Computed values

Ag(O2)F (No. 63); r2SCAN+rVV10; atomic volume: 13.0 Å3/atom